According to r2SCAN meta-GGA, the (001) face of stannite copper cobalt tin sulphide (terminated by a half-occupied layer of Cu, with 2 S beneath, from the bulk band edges) has a CBM depth below vacuum of 4.36 eV.
According to HSE06 hybrid DFT, the (201) face of GeVTe6 [C2/m] (terminated by a half-occupied layer of Te, with Te, Te, a half-occupied layer of Te and V beneath, from the bulk band edges) has a CBM depth below vacuum of 4.42 eV.
At the HSE06 hybrid DFT level, the (001) surface of ScVO2(SeO3)2 [P21/c] (ending in O2Se over O, from the bulk band edges) shows a CBM depth below vacuum of 3.87 eV.
At the r²SCAN+U level, the (110) face of CoSO4 (cobalt sulphate) [Cmcm] (O-terminated, with S and 2 O beneath, from the bulk band edges) shows a CBM depth below vacuum of 6.13 eV.
According to r2SCAN meta-GGA, the (100) surface of Ba2MgSeO6 [Fm-3m] (ending in O over 2 Ba, from the bulk band edges) has a CBM depth below vacuum of 2.13 eV.
According to r2SCAN meta-GGA, the (100) surface of half-Heusler TiPtSn [F-43m] (ending in half a plane of Pt over TiSn, from the bulk band edges) has a CBM depth below vacuum of 3.73 eV.
According to HSE06 hybrid DFT, the (101) face of chalcopyrite zinc germanium dinitride (terminated by a half-occupied layer of N, with Zn beneath, from the bulk band edges) has a CBM depth below vacuum of 3.57 eV.
According to HSE06 hybrid DFT, the (100) face of LiGaSi2O6 [C2/c] (O-terminated, with LiGa beneath, from the bulk band edges) has a CBM depth below vacuum of 2.70 eV.
At the HSE06 hybrid DFT level, the (110) face of zuktamrurite (iron diphosphide) (P-terminated, with P and 2 Fe beneath, from the bulk band edges) shows a CBM depth below vacuum of 4.83 eV.
According to HSE06 hybrid DFT, the (101) surface of BaSrSn [Pnma] (ending in BaSn over Ba, from the bulk band edges) has a CBM depth below vacuum of 2.26 eV.
At the HSE06 hybrid DFT level, the (101) face of La2NbO5 [I4/m] (O-terminated, with La beneath, from the bulk band edges) shows a CBM depth below vacuum of 3.01 eV.
According to r2SCAN meta-GGA, the (111) face of anti-bixbyite trimagnesium diphosphide (terminated by 3 Mg, with 3 Mg and 3 Mg beneath, from the bulk band edges) has a CBM depth below vacuum of 2.45 eV.